Computed values

One Kr atom in HfAl2O5 (amorphous) was studied in rev-vdW-DF2 on r2SCAN+rVV10 geometries (remark: not checked against measurements; a learned potential made the glass; in some cells one of the path's saddles is unconfirmed, so the barrier may be too low, or a lower path may be missing), where its gas permeation barrier, taken as the maximum insertion energy along the easiest path through the glass with respect to the free gas (median of 5 supercells) equals 6.51 eV.
Within r2SCAN+rVV10, one HF molecule in As2Se3 (amorphous) (at one cell's bottleneck, centred 2.54 Å from the nearest atom of the undisturbed glass, closest contact H to Se 2.44 Å) (remark: not checked against measurements; a learned potential made the glass) is found to have a permeation barrier (highest point on the lowest-barrier path through the glass, relative to the free gas) of 0.05 eV, an activation energy for diffusion, from the most stable site to the top of the easiest path through the glass of 0.62 eV and a ZPE correction to the permeation barrier of 0.02 eV.
Within PBE0-D3(BJ) on r2SCAN+rVV10 geometries, one Ar atom in hydrogenated amorphous silicon, with 10% H (modelled as H12Si108) (at one cell's bottleneck, in a ring of 11 Si atoms, centred 2.18 Å from the nearest atom of the undisturbed glass, closest contact Ar to Si 2.61 Å) (remark: not checked against measurements; a learned potential made the glass) is found to have a permeation barrier (highest point on the lowest-barrier path through the glass, relative to the free gas) of 5.10 eV and an activation energy for diffusion, from the most stable site to the top of the easiest path through the glass of 5.05 eV.
Within r2SCAN+rVV10, one Cl2 molecule in non-crystalline SiO2 with 1 mol of OH per 6 mol of Si (simulation cell Si36O75H6) (at one cell's bottleneck, in a ring of 8 Si and 8 O atoms, centred 0.69 Å from the nearest atom of the undisturbed glass, closest contact Cl to H 2.17 Å) (remark: not checked against measurements; the glass is a bond-switching model; a lower path may be missing) is found to have a permeation barrier (highest point on the lowest-barrier path through the glass, relative to the free gas) of 2.18 eV, an activation energy for diffusion, from the most stable site to the top of the easiest path through the glass of 2.75 eV and a ZPE correction to the permeation barrier of 0.05 eV.
Within r2SCAN+rVV10, one N2 molecule in GeO2 (amorphous) (at one cell's bottleneck, in a ring of 8 Ge and 8 O atoms, centred 1.38 Å from the nearest atom of the undisturbed glass, closest contact N to O 2.63 Å) (remark: not checked against measurements; a learned potential made the glass; bonds of the glass change) is found to have a permeation barrier (highest point on the lowest-barrier path through the glass, relative to the free gas) of 1.29 eV, an activation energy for diffusion, from the most stable site to the top of the easiest path through the glass of 1.65 eV and a ZPE correction to the permeation barrier of 0.05 eV.
Within rev-vdW-DF2 on r2SCAN+rVV10 geometries, one Xe atom in amorphous Si36F8O68 representing fluorosilicate glass (SiOF) with 7 at.% F (at one cell's bottleneck, in a ring of 10 Si and 10 O atoms, centred 1.55 Å from the nearest atom of the undisturbed glass, closest contact Xe to F 2.80 Å) (remark: not checked against measurements; the glass is a bond-switching model) is found to have a permeation barrier (highest point on the lowest-barrier path through the glass, relative to the free gas) of 2.17 eV and an activation energy for diffusion, from the most stable site to the top of the easiest path through the glass of 2.39 eV.
Within PBE0-D3(BJ) on r2SCAN+rVV10 geometries, one CO molecule in amorphous GeS2 (at one cell's bottleneck, centred 2.85 Å from the nearest atom of the undisturbed glass, closest contact C to S 3.21 Å) (remark: not checked against measurements; a learned potential made the glass; the barrier is only a lower bound for its path) is found to have a permeation barrier (highest point on the lowest-barrier path through the glass, relative to the free gas) of 0.65 eV and an activation energy for diffusion, from the most stable site to the top of the easiest path through the glass of 0.96 eV.
One NH3 molecule in silicon-rich amorphous SiN:H containing 13 at.% hydrogen (modeled as Si52N56H16) (at one cell's bottleneck, centred 1.74 Å from the nearest atom of the undisturbed glass, closest contact H to N 1.57 Å) was studied in r2SCAN+rVV10 (remark: not checked against measurements; the glass is a bond-switching model; for the intact gas, which may also react with the glass; the gas reacts beyond the saddle; a lower path may be missing), where its permeation barrier (highest point on the lowest-barrier path through the glass, relative to the free gas) equals 4.38 eV, its activation energy for diffusion, from the most stable site to the top of the easiest path through the glass equals 4.96 eV and its ZPE correction to the permeation barrier equals 0.15 eV.
One Cl2 molecule in TiSi2O6 (amorphous) (at one cell's bottleneck, in a ring of 7 Si and 7 O atoms, centred 1.69 Å from the nearest atom of the undisturbed glass, closest contact Cl to O 2.75 Å) was studied in r2SCAN+rVV10 (remark: not checked against measurements; a learned potential made the glass; for the intact gas, which may also react with the glass), where its permeation barrier (highest point on the lowest-barrier path through the glass, relative to the free gas) equals 1.63 eV, its activation energy for diffusion, from the most stable site to the top of the easiest path through the glass equals 2.34 eV and its ZPE correction to the permeation barrier equals 0.05 eV.